First-principles data

[PBE0] monoclinic ZrO2 (P21/c, #14), complex formed by Ga incorporated on the Zr sublattice and Mg incorporated on the Zr sublattice (remark: the host may rearrange around Ga_Zr–Mg_Zr(0)): association energy (positive = bound) for Ga_Zr^0 + Mg_Zr^0 → (Ga_Zr-Mg_Zr)^0 = 1.03 eV
[r²SCAN+rVV10 with HSE06 band edges] SiSe2 (P21/c, #14), N incorporated on the Se sublattice, 4e (0.49, 0.19, 0.73), under optimal growth conditions for forming this defect (remark: further charges may be stable): formation energy with the Fermi level at midgap = 1.66 eV
[HSE06] ordered Cd0.25Zn0.75Se (P-43m, #215), Se-on-Zn antisite: (2+/+) level relative to the valence band maximum = 0.15 eV, (2+/+) level's depth below the conduction band minimum = 1.95 eV, (+/0) level relative to the valence band maximum = 0.53 eV, donor ionization energy (+/0) = 1.57 eV, (0/2−) level relative to the valence band maximum = 1.81 eV, (0/2−) level's depth below the conduction band minimum = 0.29 eV
[r2SCAN] ZnS (P63mc), (11-21) surface, ending in ZnS over ZnS: mean E_surf = 0.60 J m-2, isotropic part of the mean tensile surface stress = 0.1 N/m
[r2SCAN] Cu0.254Ag0.746 (Fm-3m, #225), randomly substituted solid solution: alloy formation energy relative to the end members = 82.4 meV/atom, ΔH_mix/[x(1 − x)] = 0.435 eV per shared site, density = 10.1 g cm⁻³, excess volume relative to Vegard's law = 1.5 %
[r²SCAN+rVV10 with HSE06 band edges] ordered Mg0.2Cd0.8S (R3m, #160), Cd-on-Mg antisite, growth conditions giving the lowest defect formation energy (remark: Its formation energy is below zero at every Fermi level, so either the crystal takes up this defect in bulk, or a competing phase that would limit it isn't listed): energy of formation for net charge +2 with the electron chemical potential at the VBM = 0.60 eV, energy of formation for net charge 0 with the electron chemical potential at the VBM = -0.11 eV
[r2SCAN] tetragonal Sr2MgWO6, (100) surface, outermost layer O, subsurface O: occupied surface-state energy referenced to the valence band top = 0.52 eV, half the trace of the surface stress tensor (tensile positive) = 0.3 N/m
[r2SCAN] Sr2BN2F (Pnma, #62), neutral B vacancy, B-rich regime: formation energy = 4.62 eV
[r²SCAN with HSE06 band edges] magnesium cadmium zinc oxide Mg6CdZnO8 (P4/mmm, #123), F incorporated on the O sublattice, 2e site (0, 0.5, 0.5) (remark: further charges may be stable): (+/0) level relative to the valence band maximum = 2.94 eV, donor ionization energy (+/0) = 0.02 eV
[HSE06] delafossite CuAlO2 (R-3m, #166), Al-on-Cu antisite: (−/2−) level relative to the valence band maximum = 3.43 eV, (−/2−) level's depth below the conduction band minimum = 0.05 eV
[r²SCAN with HSE06 band edges] SrAs2O6 (P-31m, #162), Cl incorporated on the O sublattice, growth conditions giving the lowest defect formation energy (remark: further charges may be stable): formation energy with the Fermi level at midgap = 1.90 eV
[HSE06] titanium oxide Ti9O17 (P-1, #2), (001) surface, outermost layer O, subsurface Ti2O, from the bulk band edges: valence band maximum below the vacuum level = 4.51 eV
[r2SCAN] Mg2ZnSe2S (Cmc21, #36): NN Zn–S separation = 2.34 Å, NN Mg–S separation = 2.46 Å, NN Zn–Se separation = 2.46 Å
[r²SCAN+rVV10 with HSE06 band edges] Ba2SeS (R-3m), interstitial S, in the growth that favours it most (remark: further charges may be stable): formation energy with the Fermi level at midgap = 1.07 eV
[DD-RSH-CAM] RbZn2(BO3)Cl2 (R32, #155), Zn vacancy: (0/2−) level relative to the valence band maximum = 4.40 eV, (0/2−) level's depth below the conduction band minimum = 4.32 eV
[r²SCAN+rVV10] C4H5LiO2 (C2/c, #15), (40-1) surface, outermost layer H (out of H2C), subsurface HC (out of H2C) and LiH2C2O, from the bulk band edges: conduction band minimum below the vacuum level = 2.30 eV
[r2SCAN] iridium germanide Ir3Ge7 (Im-3m, #229), (211) surface, outermost layer half a layer of Ge, subsurface 2 Ge: half the trace of the surface stress tensor (tensile positive) = 0.6 N/m
[HSE06] MgCdTeSe (R3m, #160), (11-20) surface, outermost layer MgCdTeSe, subsurface MgCdTeSe, from the bulk band edges: conduction band minimum below the vacuum level = 3.84 eV
[r2SCAN] Ag2InBSe4 (I-4), (101) surface, ending in Ag over Se and, on the other side, ending in Se over B, Se and In: mean E_surf = 0.25 J m-2, isotropic part of the mean tensile surface stress = 0.3 N/m
[r²SCAN+U] zinc iron fluoride ZnFeF4 (Cmmm, #65), (010) surface, outermost layer F, subsurface ZnFeF2: surface formation energy = 0.64 J m-2
[r2SCAN] GaGeO3 (P-31m, #162), (0001) surface, outermost layer Ge, subsurface 3 O: work function Φ = 5.41 eV
[r2SCAN] lutetium chromium carbide Lu2Cr2C3 (C2/m, #12): magnetic moment = 0.00 Bohr magnetons per atom
[r2SCAN] gadolinium silver silicide GdAgSi (P-62m, #189), (10-10) surface, outermost layer half a layer of GdAgSi, subsurface Ag: μ_loc (topmost Gd atoms) = 7.12 μB
[r2SCAN] SrRu2Ge2 (I4/mmm), neutral Sr vacancy, Sr-rich: formation energy = 3.93 eV